Formula & Symmetry & Case & Method & γ$_{surf}$ [J/m²] \\
\hline
TiNi$_{4}$(1 1 0) surface & I4/m, #87 & 4.0 Å film & MACE-MPA-0 (machine-learned potential) & 2.27 \\